DFT results

r2SCAN run on MgRu4Ga11 (space group P2/m) finished: elastic shear modulus = 54 GPa, elastic modulus = 141 GPa